Computed values

crystal & case & functional & remark & maximum Gibbs energy rise from the reactants or any minimum to a later transition state at 25 °C [kJ/mol] & log10 of the per-bond transition state theory rate in s⁻¹ at 25 °C in 1 M etchant \\
\hline
the aqueous cleavage of the Si-O bond of Si(OH)3-OH by OH⁻ & 1 further explicit water, etchant at 1 mol/L, associative path & LC-ωPBE-D3(BJ)/SMD//B3LYP-D4 & this method missed its lab check; with so few waters the barrier may be far off & 50.3 & 4.0 \\
wet-etch step in which aqueous OH⁻ breaks the Zr-O bond of the ZrO$_{2}$ cluster model Zr(OH)$_{3}$-OZr(OH)$_{3}$ & 2 further explicit waters, etchant at 1 mol/L, hydrolysis & ωB97M-V/C-PCM//B3LYP-D4 & this method missed its lab check; the metal has fewer neighbors than in many solids, so may react far more easily than its film; the metal may hold too few waters; ωB97M-V's barriers on metals are below measured ones; forms with a further bridge, which can be much lower, were left out & 68.9 & 0.7 \\